First-principles data

DFT-PBEsol gives AtBaHO [C2/m, #12] a cell volume per atom of 27.7 Å3/atom.

TPSS gives Al4As2PSb [P-4m2, #115] a cell volume per atom of 24.1 Å3/atom.

DFT-PBEsol predicts that GaB4P5 [R3m] has a cell volume per atom of 13.0 Å3/atom.

DFT-HSE06 gives AlF6LiRb2 [P-3m1, #164] (biaxial ε_∥ = -1%, (11-20) plane) a cell volume per atom of 15.0 Å3/atom.

DFT-r2SCAN gives O3Rb [P21, #4] a cell volume per atom of 16.9 Å3/atom.

DFT (LDA) predicts that PbS3SeZn2 [Cm, #8] has a cell volume per atom of 22.1 Å3/atom.

MACE-MPA-0 (machine-learned potential) predicts that EuCu2Sn2 [C2/m] has a cell volume per atom of 22.1 Å3/atom.

HISS gives Lu2AsBi [R-3m] (+2.4% biaxial strain in the (0001) plane) a cell volume per atom of 27.1 Å3/atom.